Simulation summary

| Crystal | Space group | Method | Mixing energy relative to Mg2Zn3O5 and Mg2Zn3S5 in the C2 structure [meV/atom] |
|---|---|---|---|
| Zn3Mg2S3O2 | #1 | r2SCANh | 33.09 |